[LAK] SrAu2 in Imma, r2SCAN structure, axes a < b < c: ballistic-limit conductance per cross-sectional area, current crossing the (111) plane = 0.387 ×10¹⁵ S/m²